Computed values

formula  symmetry  case  functional  remark  calculated bandgap [eV]  experiment
diiron nitride  P-31m, #162  -  DFT (PBEsol)  -  0.00  -
orthorhombic perovskite BTO  -  -2.4% (001) biaxial strain  PBE0  doubtful: the step to a band edge, which was taken from another method's bands, may not hold here  4.23  BaTiO3 (P4mm): band gap = 3.2 eV (undoped)
ordered Mg<sub>0.5</sub>Zn<sub>0.5</sub>O  P3m1, #156  P3m1 site ordering, fraction of unlike pairs = 50%  HSE06@PBE  -  3.60  Mg0.5Zn0.5O (alloy): band gap = 4.5 eV (film)
B2 HgLa  -  -  revPBE+D3(BJ)  -  0.00  -
ordered W<sub>0.5</sub>Mo<sub>0.5</sub>Te<sub>2</sub>  P-3m1, #164  -1% strain applied along the [0001] axis  HSE06@PBE  -  1.05  -
WC-type vanadium carbide  -  -1% (0001) biaxial strain  DFT (r2SCAN)  -  0.00  unstrained VC (NaCl type, Fm-3m): band gap = 0 eV (a metal, no gap)
Zn<sub>5</sub>MgO<sub>6</sub>  P-4m2, #115  -  PBE0@PBE  -  3.39  -
HfSiO4  Cmmm  -  GW (G0W0 from PBE)  -  3.87  HfSiO4 (amorphous): band gap = 6.0 eV